Simulation summary

[r2SCAN+rVV10] CuAu-ordered InAlAs2 [P-4m2]: nearest-neighbour Al–As distance = 2.47 Å, nearest-neighbour In–As distance = 2.61 Å